hexagonal iron monogermanide (space group P6/mmm, #191), spin-restricted by WC (remark: doubtful: it includes the strain energy of another functional's geometry) -> energy relative to the ferromagnetic start 187.7 meV per Fe atom
cubic Fe₃GaB (space group Pm3̄m, #221), AFM stacking of FM (111) layers by SCAN (remark: doubtful: it includes the strain energy of another functional's geometry) -> energy relative to the ferromagnetic start -51.72 meV per Fe atom
hexagonal iron monoantimonide (FeSb) (space group P6₃/mmc, #194), AFM stacking of FM (101̄0) layers by WC (remark: doubtful: it includes the strain energy of another functional's geometry) -> energy relative to the ferromagnetic start -30.15 meV per Fe atom
L10 iron palladium, spin-restricted by WC (remark: doubtful: it includes the strain energy of another functional's geometry) -> energy relative to the ferromagnetic start 710.1 meV per Fe atom
α-iron sesquioxide (space group R3̄c, #167), spin-restricted by LAK (remark: doubtful: it includes the strain energy of another functional's geometry) -> energy relative to the ferromagnetic start 1432 meV per Fe atom
D019 Fe₃Sn (space group P6₃/mmc, #194), AFM stacking of FM (0001) layers by revPBE (remark: doubtful: it includes the strain energy of another functional's geometry) -> energy relative to the ferromagnetic start 181.1 meV per Fe atom
Pb2FeNbO6 (space group Pmm2), spins alternating (010) planes by LAK (remark: doubtful: it includes the strain energy of another functional's geometry) -> energy relative to the ferromagnetic start -363.4 meV per Fe atom
RbFe2Bi2 (space group I4/mmm), spins alternating (001) planes by r2SCAN (remark: doubtful: it includes the strain energy of another functional's geometry) -> energy relative to the ferromagnetic start 5.22 meV per Fe atom